Simulation summary

DFT (r2SCAN) run on a-InGaZnO4 cooled at a rate of 3 × 10¹² K/s, O atom (bonded to 4 In; 3.59 Å from the defect) at an O vacancy holding two H (charge +2; as one H on metal and a hydroxyl; the missing O was bonded to 1 In, 1 Ga and 2 Zn; nearest metals Ga at 1.9 Å, Zn at 2.1 Å, Zn at 2.5 Å, In at 2.6 Å and Ga at 3.5 Å) (remark: not checked against measurements; a learned potential made the glass; includes a lasting rearrangement of the glass; without the cell's charged background, about 0.2 eV higher per unit of positive charge; with the core hole its sign may differ) finished: O 1s binding energy shift in the initial-state approximation, relative to the O mean in the pristine film = 0.75 eV, initial-state O 1s core-level binding energy shift relative to the same atom in the defect-free structure = -0.03 eV